formula  space group  case  functional  result
ZrSe2I2  C2/m, monoclinic  ultrathin sheet, 4 ML  HSE03+SOC  valence band maximum below the vacuum level 5.99 eV
Na2Li2NpO5  Cm, monoclinic  (010) facet, 4.5 Å thick film  HSE06  net magnetization 0.10 μB/atom
WIr2Rh  Amm2, orthorhombic  neutral W vacancy (site 2 of 2), 32-atom supercell, referenced to the pure elements  SevenNet-0 (machine-learned potential)  energy of formation 3.26 eV
Ga4BNP4  Cm, monoclinic  (010) facet, 5.4 Å thick film  r²SCAN+D3(BJ)-ATM  electron affinity χ 4.92 eV